First-principles data

Ba2Hf2ZrO8 [C2/m, monoclinic] / DFT-LDA (remark: doubtful: it includes the strain energy of another functional's geometry) / mixing energy relative to Ba2Hf3O8 and Ba2Zr3O8 in the C2/m structure 2.992 meV/atom